First-principles data

Calculations on InGa5NP4As in #146 with PBEsol yield an energy relative to the composition-weighted average of In6NP4As and Ga6NP4As in their R3 forms of 3.346 meV per atom.